Computed values

Within r2SCAN ΔSCF on r2SCAN+rVV10 geometries, a surface Zr atom (bonded to 6 O, and to Cl of the adsorbate; 1.6 Å below the adsorbate-free surface's top heavy atom; one of 2 alike) beside intact adsorbed HfCl4 on hydroxylated monoclinic ZrO2(-111), with 4.5 bridging OH per nm² (coverage 0.75 per nm²) (remark: its lab check passed, but had no case like this; its calibration, in a metal, may not carry over; a bond of the surface opens; less sure for a transition metal in a compound) is found to have a Zr 3d5/2 BE (vs. E<sub>vac</sub> of the adsorbate-free surface, one-point calibration to experiment) of 186.23 eV.